{"compound": "bare Ru(0001)", "system": "band of the Ru-C stretch of CH2 bonded to C and three Ru (mixed with the skeletal bend at Ru bonded to C and 9 Ru; one mode per cell) at the reacting site before the step Et* + H* → C2H6 (earlier: C2H6 dissociates at a bond to H), 1.0 nm² cell", "method": "PBEsol", "bond length averaged over the stretching bonds [Å]": 2.160}
{"compound": "H-free a-SiO_xC_y with 9 at.% C (cell composition Si₄₂C₁₀O₆₄)", "system": "one CH4 molecule, at one cell's bottleneck, in a ring of 7 Si and 7 O atoms, centred 2.31 Å from the nearest atom of the undisturbed glass, closest contact H to O 2.12 Å", "method": "transition-state theory on r²SCAN+rVV10", "remark": "not checked against measurements; the glass is a bond-switching model; uncertain by an order of magnitude or more; a real film may be far more permeable", "log10 of that cell's dilute-gas permeability in mol/(m s Pa) at 200 °C": -31.6, "log10 of that cell's dilute-gas permeability in mol/(m s Pa) at 400 °C": -26.7, "log10 of that cell's dilute-gas permeability in mol/(m s Pa) at 900 °C": -21.8}
{"compound": "methylated a-SiO₂ representing SiOCH, with surface densities of 2.8 nm⁻² for Si-CH₃ and 1.4 nm⁻² for OH", "system": "reaction O-H* + SiH3Cl → O-SiH2Cl* + H2, 1.45 nm² cell", "method": "ωB97M-V//r²SCAN+rVV10", "remark": "not checked against measurements; one patch of a glass that a learned potential made; the slab may have a lower form", "ΔE, separated reactants → adsorbed products [eV]": -1.28, "reaction energy from the separated reactants to the separated products [eV]": -1.19, "by-product desorption energy [eV]": 0.09}
{"compound": "monoclinic ZrO₂", "system": "oxygen-hydrogen pair (Oᵢ–Hᵢ), in its lowest form at each charge", "method": "HSE06", "remark": "not checked against measurements", "algebraically smallest eigenvalue of Pij, the elastic dipole tensor, in the -1 charge state with EF at the valence-band edge (positive if the crystal expands) [eV]": 2.3, "elastic dipole tensor, middle principal component, q = -1, EF at VBM, positive if the defect expands the lattice [eV]": 5.5, "P1 in the -1 charge state for EF = Ev (elastic dipole principal values ordered P1 ≥ P2 ≥ P3, positive for dilatation of the crystal) [eV]": 8.2}
{"compound": "gaseous Nb(SH)5", "system": "name: pentakis(sulfanyl)niobium", "method": "ωB97X-D3(BJ)", "zero-point energy EZP [eV]": 1.331}
{"compound": "the gas-phase dissociation Ir(PH3)⁺ → Ir⁺ + PH3", "method": "ωB97M-V//ωB97X-D3(BJ)", "remark": "not checked against measurements; a ground state's spin is unsure", "dissociation energy (T = 0 K) [eV]": 3.56}
{"compound": "CrB-type ScSi", "space_group": "Cmcm", "method": "RPBE//rev-vdW-DF2", "ΔfH at T = 298 K within the harmonic approximation [eV atom⁻¹]": -0.808}
{"compound": "amorphous In-Ga oxide (In:Ga = 3:1)", "system": "In atom (bonded to 6 O; 3.86 Å from the defect) at interstitial H (charge +1; as a hydroxyl; nearest metals In at 2.6 Å, In at 2.6 Å, Ga at 2.8 Å, In at 2.8 Å and In at 3.2 Å)", "method": "r²SCAN", "remark": "not checked against measurements; a learned potential made the glass; includes a lasting rearrangement of the glass; without the cell's charged background, about 0.2 eV higher per unit of positive charge; with the core hole its sign may differ", "In 1s binding energy shift without final-state effects, relative to the In average in the defect-free film [eV]": 0.10, "In 1s binding energy shift without final-state effects, relative to the same atom in the absence of the defect [eV]": 0.13}
{"compound": "CH₃CCHCCH₂* → CH₂CCHCCH₂* + H* on Al/Sc-terminated Al₃Sc(111)", "method": "r²SCAN+rVV10//rev-vdW-DF2", "remark": "not checked against measurements", "energy of reaction with all species adsorbed separately [eV]": 0.20}
{"compound": "rutile-type TiO₂ with 2 substitutional Sc on the Ti sublattice and 1 vacancy on the O sublattice per 8-formula-unit cell", "system": "lowest arrangement found, (001) film at +2% biaxial strain, space group Imm2", "method": "r²SCAN+rVV10", "remark": "not checked against measurements", "average Ti–ligand bond length [Å]": 1.921, "length of the shortest bond to any titanium atom [Å]": 1.755, "effective coordination number (ECoN) of Ti": 5.1, "maximum titanium offset with respect to its site in the ideal structure [Å]": 0.43, "average Sc–ligand bond length [Å]": 2.113, "length of the shortest bond to any scandium atom [Å]": 2.077}
{"compound": "In on Si's site with added H near the interface of HfO2/SiO2 on Si0.75Ge0.25(001) strained to Si", "system": "3.0 Å into the Si0.75Ge0.25 from interface 1, the upper (001) face of Si0.75Ge0.25 against SiO2", "method": "HSE06", "remark": "one site in one model; shallow levels aren't counted", "defect charge q stable over the whole Si₀.₇₅Ge₀.₂₅ bandgap [e]": 0.00}
{"compound": "gaseous TaFCl3⁺", "system": "singlet, cation of: trichlorofluorotantalum", "method": "ωB97X-D3(BJ)", "Hirshfeld charge of the tantalum atom [e]": 0.90, "Hirshfeld charge of the fluorine atom [e]": -0.11, "q_Hirshfeld per Cl atom [e]": 0.07}
{"compound": "InGaZnO₄:Nb (R3m, 11.1% substitution on the In site, [Nb] = 1.4×10²¹ cm⁻³)", "system": "crystal with Ga and Zn in separate layers, periodic array of neutral dopants, at the undoped r2SCAN lattice, site symmetry m, no spin-orbit coupling", "method": "r²SCAN", "remark": "not checked against measurements; another form is close in energy, and other methods may prefer it", "εF − εc for the undoped host with a jellium background at matched electron concentration [eV]": 1.344}
{"compound": "amorphous-phase AlF₃", "system": "reaction AlCl2* + F* + HCl(g) → AlCl3* + HF(g) at a top Al atom (originally bonded to 5 F), 1.39 nm² cell", "method": "HSE06-D3(BJ)//r²SCAN+rVV10", "remark": "not checked against measurements; a state may be metastable; one site of one small amorphous model", "reaction energy of the ligand's uptake [eV]": 0.74}
{"compound": "vacant N site near the interface of Si₃N₄ on both polar faces of Al₀.₂₅Ga₀.₇₅N", "system": "3.7 Å into the amorphous Si3N4 from interface 2, the N face, (000-1), of Al0.25Ga0.75N against Si3N4, at a site bonded to 3 Si, Fermi level at the VBM of Al0.25Ga0.75N, against N2 molecules", "method": "r²SCAN", "remark": "one site in one model; includes a wider rearrangement of the stack; not converged with the cell's size; not checked against measurements", "formation energy (q = -1) [eV]": 3.27}
{"compound": "cubic In₂O₃", "system": "substitutional nitrogen on the oxygen site (N_{O}), charge +3, spin 1, about C1 symmetry, nucleus: In with 5 O at 2.09 to 2.19 Å, 3.43 Å from the atom with the most spin", "method": "HSE06", "remark": "the isotropic part lacks core polarization", "¹¹⁵In hyperfine A-tensor eigenvalue with the smallest absolute value [MHz]": -2.80, "¹¹⁵In A-tensor principal component (middle in magnitude) [MHz]": -8.71, "A(¹¹⁵In) principal value (largest in magnitude) [MHz]": -9.61}